DFT results

Formula; Symmetry; System; Theory; Result
Mg6ZnAl; P-6m2, hexagonal; mercury-for-aluminum substitution (Hg_Al), 1 in 6; r2SCAN+SOC; density of states within about 0.4 eV of the Fermi energy 0.332 states/eV per atom
Mo2CoNi; I4/mmm; neutral Ni vacancy, 32-atom cell; r²SCAN; "density of states within about 0.4 eV of the Fermi energy 0.715 states/eV per atom; spin polarization P close to the Fermi level 19.17 %; total spin magnetic moment of the cell 8.902 Bohr magnetons; largest single-site spin moment (m_max) 1.407 Bohr magnetons"
MnAu2Al; P6_3/mmc, hexagonal; neutral aluminum monovacancy (V_Al), 32-atom cell; HISS; "density of states within about 0.4 eV of the Fermi energy 0.231 states/eV per atom; spin polarization P close to the Fermi level -1.84 %; total spin magnetic moment of the cell 36.6 Bohr magnetons; largest single-site spin moment (m_max) 4.643 Bohr magnetons"
LiMn3S4F2; P-3m1, trigonal; -; mBEEF; "density of states within about 0.4 eV of the Fermi energy 0.253 states/eV per atom; spin polarization P close to the Fermi level 90.02 %; largest single-site spin moment (m_max) 4.368 Bohr magnetons"